Simulation summary

Compound	Space group	Theory	Remark	Result
Na2AlGaTe4	Pc	PBEsol	-	CBM effective mass 0.22 mₑ
BaCuZnAl	R3m	SevenNet-0 (machine-learned potential)	without LO-TO splitting	highest optical phonon frequency at Γ 256 cm⁻¹
Mg$_5$HgSTe$_5$	Pmm2	MACE-MPA-0 (machine-learned potential)	-	incompressibility 37 GPa
Mg2CuAlS4	I-42m	r2SCAN	doubtful	reciprocal of the direction-averaged inverse hole effective mass 1.808 mₑ